DFT results

| Compound | Functional | Remark | Cahill–Pohl κ_min at 300 K [W/mK] | High-temperature limit of the Cahill-Pohl minimum thermal conductivity [W/mK] | P-wave velocity VP [km/s] | Shear wave velocity [km/s] |
|---|---|---|---|---|---|---|
| Ta-Al-O glass (cation ratio Ta:Al = 77:23) | r²SCAN+rVV10 | a learned potential made the glass | 0.77 | 0.83 | 4.05 | 2.26 |
| lanthanum hafnium zirconium oxide glass (La0.48Hf0.44Zr0.08O1.76) | r²SCAN+rVV10 | a learned potential made the glass | 0.80 | 0.87 | 4.62 | 2.37 |
| boron silicon yttrium oxide glass (B0.58Si0.24Y0.18O1.62) | r²SCAN+rVV10 | a learned potential made the glass | 1.1 | 1.2 | 5.43 | 3.11 |
| amorphous Si60Al40 oxynitride with 11% N | r²SCAN+rVV10 | a learned potential made the glass | 1.2 | 1.5 | 6.98 | 3.99 |
| tantalum silicon hafnium oxide glass (Ta0.44Si0.31Hf0.25O2.22) | r²SCAN+rVV10 | a learned potential made the glass | 0.78 | 0.84 | 4.13 | 2.31 |
| Si-Mg-O glass (cation ratio Si:Mg = 82:18) | r²SCAN+rVV10 | a learned potential made the glass | 1.1 | 1.3 | 5.97 | 3.55 |
| Te-Ge glass (27 at.% Ge, balance Te) | r²SCAN+rVV10 | a learned potential made the glass; its conductivities tend to be high | 0.23 | 0.24 | 2.18 | 1.18 |
| Hf24Al16.7O32N27.3 glass | r²SCAN+rVV10 | a learned potential made the glass | 1.0 | 1.2 | 5.39 | 2.87 |
| Se-As-S glass (26 at.% As and 5 at.% S, balance Se) | r²SCAN+rVV10 | a learned potential made the glass; its conductivities tend to be high | 0.24 | 0.24 | 2.01 | 1.05 |
| Si0.877N0.123:H glass (27 at.% H, mass density 2.388 g cm⁻³) | r²SCAN+rVV10 | a learned potential made the glass | 1.2 | 1.6 | 7.55 | 4.18 |
| Ge-Se-Te glass (27 at.% Se and 23 at.% Te, balance Ge) | r²SCAN+rVV10 | a learned potential made the glass; its conductivities tend to be high | 0.35 | 0.36 | 2.79 | 1.57 |
| amorphous Hf58Y33Si9 oxynitride with 22% N | r²SCAN+rVV10 | a learned potential made the glass | 0.91 | 1.0 | 4.95 | 2.56 |
| hafnium aluminum zirconium niobium oxide glass (Hf0.56Al0.2Zr0.17Nb0.07O1.935) | r²SCAN+rVV10 | a learned potential made the glass | 0.98 | 1.1 | 5.18 | 2.68 |
| amorphous Si47N43O10 at 2.589 g/cm³ | r²SCAN+rVV10 | a learned potential made the glass | 1.4 | 1.9 | 8.88 | 5.33 |
| silicon germanium aluminum oxide glass (Si0.52Ge0.34Al0.14O1.93) | r²SCAN+rVV10 | a learned potential made the glass | 0.93 | 1.0 | 5.05 | 3.01 |
| Te-Se-Sb glass (32 at.% Se and 17 at.% Sb, balance Te) | r²SCAN+rVV10 | a learned potential made the glass; its conductivities tend to be high | 0.24 | 0.24 | 2.19 | 1.18 |